DFT-r2SCAN run on Sr₂ZrPbO₆ [P4/mmm] (remark: doubtful: it includes the strain energy of another functional's geometry) finished: energy of formation = -2.68 eV per atom
DFT-PBE run on MoSnS₄, two-dimensional crystal finished: density of states within about 0.2 eV of the Fermi level = 0.409 states/eV per atom
DFT-PBE run on RuCo₄Cu [C2/m] finished: net moment = 1.02 μB per atom
PET-MAD-S 1.6 (machine-learned potential) run on CdSiAs₂ [R3m] finished: bulk modulus = 58 GPa
HSE03 run on ordered Ba₀.₅Ca₀.₅TiO₃ [Fm3̄m], lattice fixed to that of BaSrTi₂O₆ finished: theoretical smallest direct gap = 2.944 eV
PBE+D3 run on SrAl₂Si₂ [P3̄m1], at a pressure of 1.5 GPa finished: density of states within about 0.2 eV of the Fermi level = 0.118 states/eV per atom
DFT-PBE run on TiNb3Co8 [P-4m2], -0.5% biaxial strain in the (001) plane finished: density of states within about 0.4 eV of the Fermi level = 1.535 states/eV per atom, spin polarisation near the Fermi level = -10.79 %, largest spin moment on one atom = 0.442 μB, energy relative to the unstrained cell = 0.693 meV/atom, mean in-plane stress, positive in tension = -1.827 GPa
DFT-PBE run on K₆CdCl₈ [Fm3̄m] finished: energy of formation = -1.84 eV per atom